Computed values

V$_{5}$MoNi$_{2}$ (P-4m2) by PET-OMat-S (machine-learned potential) => K$_{0}$ 196 GPa
Pt$_{6}$SnSb (Fm-3m) by TPSS => DOS near E$_{F}$ (about ±0.2 eV) 0.455 states/eV per atom
Ag$_{2}$CuSbTe$_{4}$ (I-42m) by GGA-PBEsol => K$_{0}$ 51 GPa
Y$_{3}$Se$_{2}$SF$_{3}$ (R32) by SevenNet-l3i5 (machine-learned potential) => volume 18.0 Å3/atom
Rh4NiPtAl6 (I4/mmm) by SevenNet-0 (machine-learned potential) => polycrystalline shear wave velocity 1.898 km/s, Debye temperature from elastic wave velocities 269.0 K
Ge$_{3}$Si$_{7}$ (R3m) by GGA-PBEsol (remark: doubtful) => static ε$_{r}$ 14.4
Nb2WTiC4 (P3m1) by GGA-PBEsol => lowest Γ-point phonon frequency excluding acoustic modes (imaginary reported as negative) 46.84 1/cm
Ag$_{2}$In (Cmcm), +0.75% equibiaxial strain in (001) by r²SCAN (remark: doubtful: the k-mesh, or the interpolation on it, may be too coarse; without LO-TO splitting) => maximum zone-center phonon frequency (no LO-TO splitting) 160 1/cm
CaGeIn$_{4}$Se$_{8}$ (R3m) by SevenNet-0 (machine-learned potential) => G$_{H}$ 4.86 GPa, modulus of elasticity (Hill average) 14.03 GPa, elastic stiffness constant C$_{11}$ 61.48 GPa, elastic stiffness constant C$_{12}$ 40.00 GPa, elastic stiffness constant C$_{13}$ 32.78 GPa, elastic stiffness constant C$_{33}$ 41.38 GPa
Al3B4N7 (R3m) by PBEsol+D3(BJ) => average electron effective mass 0.42 m_0
Cs2SnCl2Br2 (I4/mmm) by GGA-PBEsol (remark: doubtful) => lowest Γ-point phonon frequency excluding acoustic modes (imaginary reported as negative) 10.82 1/cm
Pb$_{3}$Sn$_{2}$Se$_{5}$ (R-3m) by GGA-PBEsol => lowest Γ-point phonon frequency excluding acoustic modes (imaginary reported as negative) 34.69 1/cm
Rb3AuI2 (Immm) by vdW-DF2 => volume 49.1 Å3/atom
MgIn$_{2}$SiO$_{6}$ (R3) by MACE-MPA-0+D3(BJ) (machine-learned potential) => elastic stiffness constant C$_{44}$ 86.14 GPa, Hill-averaged Poisson ratio 0.261, longitudinal acoustic velocity (polycrystalline average) 6.837 km/s, polycrystalline shear wave velocity 3.889 km/s, Debye temperature from elastic wave velocities 587.2 K
Sm$_{2}$SbO$_{2}$ (I4/mmm) by HSE => magnetic moment 2.01 μB/atom
PdCuO$_{2}$ (R-3m) by TM => DOS near E$_{F}$ (about ±0.2 eV) 0.824 states/eV per atom, ⟨v$_{F}$⟩ 2.883 10⁵ m/s
Cs$_{4}$AuHCl$_{2}$ (P2/m) by r2SCAN0 => calculated bandgap energy 4.15 eV
BeCd$_{4}$Se$_{5}$ (R3m) by GGA-PBEsol => lowest Γ-point phonon frequency excluding acoustic modes (imaginary reported as negative) 24.58 1/cm
LaAuCu$_{2}$ (R3m) by HSE (remark: without LO-TO splitting) => maximum zone-center phonon frequency (no LO-TO splitting) 177 1/cm
CsCuS (Cmcm), +2.4% uniaxial strain along [010], other dimensions held by r²SCAN (remark: without LO-TO splitting) => maximum zone-center phonon frequency (no LO-TO splitting) 416 1/cm
Ni$_{5}$PtB$_{6}$ (Cm) by HISS => calculated bandgap energy 0.00 eV
AgGa2Ge (P4/mmm) by WC (remark: doubtful) => ⟨v$_{F}$⟩ 11.42 10⁵ m/s
Ga$_{5}$N$_{2}$P$_{3}$ (R3m) by r2SCAN+D3(BJ) => ΔE$_{f}$ -0.34 eV atom⁻¹
Cs2Li2Cd2TeSe3 (C2) by HSE => calculated bandgap energy 2.52 eV